First-principles data

At the HSE06 hybrid DFT level, LaPdMnGe2 in I-4m2, tetragonal shows a lowest zone-centre optic mode frequency (negative when imaginary) of 81.87 cm⁻¹.
According to r2SCAN meta-GGA, In4SbAs5 in Imm2 has a lowest zone-centre optic mode frequency (negative when imaginary) of 30.98 cm⁻¹.